Calculated properties

Crystal  Space group  Functional  Result
SrCa₂  P3̄m1, no. 164  r2SCAN  μ_Sr 0.12 μB; μ_Ca 0.05 μB
BaPuCl₆  R3̄, no. 148  r2SCAN+U  ⟨q_Bader⟩(Ba) 1.67 e; ⟨q_Bader⟩(Pu) 2.32 e; ⟨q_Bader⟩(Cl) -0.66 e
CaV2TeO8  C2/m  r2SCAN  energy above the hull (EAH) 58 meV per atom; cohesion energy 5.35 eV per atom; theoretical density 3.72 g/cc; formation enthalpy with spin-orbit coupling -2.313 eV per atom
Na2CdSn  P63/mmc  r2SCAN  volume-normalised absorption cross-section of a small spherical particle in water over 400–700 nm 9.8 μm²/μm³; volume-normalised absorption cross-section of a small spherical particle in water over 700–1350 nm 2.2 μm²/μm³
TiCuAu2  Pmmn  r2SCAN  position of the reflectivity dip 490 nm; R at the reflectance dip 44 %
CaSc₅  Cm, no. 8  r2SCAN  net spin moment 0.0 μB per atom
Nb₂Ir₂InBi  I4̄2d, no. 122  r2SCAN  formation enthalpy -0.4 eV per atom
La₂NiPdC  P4/mmm, no. 123  r2SCAN  interband imaginary permittivity ε″ at 0.5 eV 33; interband imaginary permittivity ε″ at 0.75 eV 21; interband imaginary permittivity ε″ at 1 eV 17; interband imaginary permittivity ε″ at 1.25 eV 17; interband imaginary permittivity ε″ at 1.5 eV 19; interband imaginary permittivity ε″ at 2 eV 19
C₁₄H₁₀N₂O₂  P1̄, no. 2  r2SCAN+rVV10  hole effective mass along [100] 1.6 m₀
CaLaNi2  Amm2  r2SCAN  mean Bader basin volume V_Bader of Ca 15.1 Å3; mean Bader basin volume V_Bader of La 25.6 Å3; mean Bader basin volume V_Bader of Ni 24.3 Å3
MnMoF5  C2/c  r2SCAN+U  electron effective mass m_n* (density of states) 0.82 m₀; conduction band effective density of states N_c at 300 K 1.9e+19 cm⁻³; energy separation to the next conduction band of the same spin 0.54 eV; energy separation to the opposite-spin conduction band minimum 0.05 eV; hole eff. mass 4.5 m₀; valence-band density-of-states effective mass 3.7 m₀
Co2PdRhO6  R3  r2SCAN+U  NN Co–O separation 1.92 angstrom; NN Rh–O separation 2.01 angstrom; NN Pd–O separation 2.04 angstrom
Cs2SrH4  I4/mmm  HSE06  calculated E_g 3.8 eV
C₇H₇AgO₃S  P2₁/c, no. 14  r2SCAN+rVV10  volume per atom 10 Å³ per atom
CrCoIr2  Pmm2  r2SCAN  CIELAB lightness L* 85; a* value 1; colour coordinate b* 1; metric chroma C*_ab 2
H-type lanthanum disilicate  -  r2SCAN+SOC  magnitude of the valence-band spin splitting 0.00 meV; valence-band spin-splitting constant 0.00 eV Å; spin splitting Δ_CB 0.00 meV; k-linear conduction-band spin-splitting coefficient 0.00 eV Å
CsBeVTe₃  P2₁/m, no. 11  HSE06  calculated E_g 0.2 eV
Ba₂Zn₄Ga₃Sn  P4̄m2, no. 115  r2SCAN  electric field gradient V_zz at Ba 3.79 ×10²¹ V/m²; electric field gradient asymmetry η at the barium nucleus 0.41; Ba quadrupolar coupling constant C_Q (absolute value) 21.6 MHz; highest-frequency Ba NQR line 11.1 MHz; electric field gradient V_zz at Sn -15.5 ×10²¹ V/m²; electric field gradient asymmetry η at the tin nucleus 0.00
magnesium thioaluminate  I4̄, no. 82  r2SCAN  modulus of rigidity 24.0 GPa; Young's modulus (Y) 61.1 GPa; Poisson ratio 0.27; theoretical density 2.21 g/cc; bulk modulus B 44.4 GPa; universal elastic anisotropy (A_U) 1.4
CrSn₂  Fddd, no. 70  r2SCAN  N_3d(E_F) of Cr in states/(eV·Cr atom) 0.61; N_5s(E_F) of Sn in states/(eV·Sn atom) 0.077; N_5p(E_F) of Sn in states/(eV·Sn atom) 0.36
BaZrH₂Cl₈  P1̄, no. 2  r2SCAN+rVV10  effective electron mass at 11° to the c direction 1.3 m₀; effective mass of electrons at an angle of 11° to the crystallographic a axis 1.9 m₀
LaScCu₂Si₂  P3̄m1, no. 164  r2SCAN  mean Bader basin volume V_Bader of La 22.9 Å3; mean Bader basin volume V_Bader of Sc 10.5 Å3; mean Bader basin volume V_Bader of Cu 16.3 Å3; mean Bader basin volume V_Bader of Si 22.1 Å3
Mg7In2  P-31m  r2SCAN  volume per atom 23 Å³ per atom
InPuO₄  Cmmm, no. 65  r2SCAN  energy separation to the next valence band of the same spin 0.74 eV